First-principles data

Task: estimate the LDA result for Cu2HgSiTe2S2 (space group No. 42) (remark: doubtful: it includes the strain energy of another functional's geometry).
Answer: mixing energy relative to Cu2HgSiTe4 and Cu2HgSiS4 in the I-42m structure 55.78 meV/atom

Task: estimate the SevenNet-l3i5 (machine-learned potential) result for SrBe2PAs (space group No. 107).
Answer: E_form -0.7 eV per atom